Calculated properties

Q: What does hybrid DFT (HSE06) give for In2GaAlAs4 in Pmm2?
A: The theoretical minimum direct band gap is 1.135 eV.